First-principles data

1. cubic cadmium(II) selenide (F-43m): LDA calculated band gap 0.32 eV; vs measured: band gap 1.7 eV (sphalerite, 300 K, direct)